Calculated properties

Formula  Case  Theory  Remark  ΔH‡ (298 K, triplet path, vs. separated reactants) [kJ/mol]
gas-phase protolysis Ni(EtCp)2 + N2H4 → Ni(NH2NH)(EtCp) + EtCpH  EtCpH: 1-ethylcyclopentadiene  r2SCAN-D4//ωB97X-D3(BJ)  the same calculation in ωB97M-V missed its lab check on activation energies  104.1